Simulation summary

compound; space group; system; theory; average DOS within approximately ±0.4 eV of the Fermi level [states/eV per atom]
Sn3Ge11; R3m; silicon substituting for tin (site 2 of 3), 1 out of 9; DFT-LDA; 0.061
Sc6RuBi2; P-62m; -; DFT-LDA; 1.061